DFT results

| Formula | Space group | System | Method | Result |
|---|---|---|---|---|
| IrPdGe | P-62m | - | LDA | density of states within about 0.2 eV of the Fermi level 0.659 states/eV per atom |
| Ir3Ga | Pm-3m | - | LDA | density of states within about 0.2 eV of the Fermi level 1.151 states/eV per atom; mean Fermi velocity 2.966 10⁵ m/s |
| Li2Sr | Fd-3m | - | PBEsol | density of states within about 0.2 eV of the Fermi level 0.999 states/eV per atom |
| TaVCN | R3m | - | r²SCAN | density of states within about 0.2 eV of the Fermi level 0.407 states/eV per atom; mean Fermi velocity 4.804 10⁵ m/s |
| Sc3V3Tl2C2 | P-4m2 | (110)-plane biaxial strain: -1% | LDA | density of states within about 0.2 eV of the Fermi level 0.618 states/eV per atom; spin polarisation near the Fermi level -19.15 %; largest spin moment on one atom 1.122 μB |
| Co4GeSi3 | Pm | - | LAK | density of states within about 0.2 eV of the Fermi level 0.252 states/eV per atom; spin polarisation near the Fermi level 4.39 %; largest spin moment on one atom 0.754 μB |
| MoCo2B4 | Immm | (010) biaxial strain, ε∥ = +3%, ε⊥ = 0 | PBEsol | density of states within about 0.2 eV of the Fermi level 0.291 states/eV per atom; mean in-plane stress, positive in tension 20.65 GPa |
| IrTe2 | C2/m | - | PW91 | density of states within about 0.2 eV of the Fermi level 0.248 states/eV per atom |